DFT results

KCl, (110) surface slab, t ≈ 8 Å, outermost K atoms replaced with Na / HSE06 / electron affinity: 2.3 eV